Computed values

With RPBE, we obtain for P substituting for Cu at the (112)[1-10] symmetric tilt grain boundary in θ-CuAl2 (1.21 solute atoms per nm²) (remark: not checked against measurements; may include another fault beside the boundary; a lower structure may exist) a segregation energy from the same sort of site in bulk CuAl2 (negative if bound) (most stable site) of -0.11 eV.